DFT results

Crystal; System; Theory; Remark; Smallest-magnitude principal value of the ¹⁴N hyperfine tensor [MHz]; Nitrogen-14 hyperfine interaction tensor eigenvalue with the middle absolute value [MHz]; Principal ¹⁴N hyperfine coupling constant of largest magnitude [MHz]; Core-polarization correction to the ¹⁴N Fermi-contact hyperfine coupling [MHz]
GaN; pair made of lithium on the gallium site and phosphorus on the nitrogen site, charge +1, spin 1/2, about C1 symmetry, nucleus: N with 1 Li at 1.88 Å and 3 Ga at 1.89 to 1.91 Å, 2.94 Å from the atom with the most spin, mean of 2 alike; HSE; this charge is never the stable one; 8.55; 8.60; 21.0; -3.98
AlN; pair made of magnesium on the aluminum site and magnesium on the aluminum site, charge -1, spin 1/2, about Cs symmetry, nucleus: N with 3 Al at 1.85 to 1.87 Å and 1 Mg at 2.06 Å, 3.12 Å from the atom with the most spin; HSE; -; 0.76; 0.78; 13.5; -4.12
cubic BN; pair made of the boron vacancy and the hydrogen interstitial, charge 0, spin 1, about C3v symmetry, nucleus: N with 1 H at 1.02 Å and 3 B at 1.55 Å, 2.76 Å from the atom with the most spin; HSE; -; -3.03; -3.03; -3.87; -0.06